MoH2Cp2 adsorbed on Mo(110) | rev-vdW-DF2 (remark: some starts fell apart, so it may be short-lived) | maximum Mo-H bond length within the adsorbate: 1.84 Å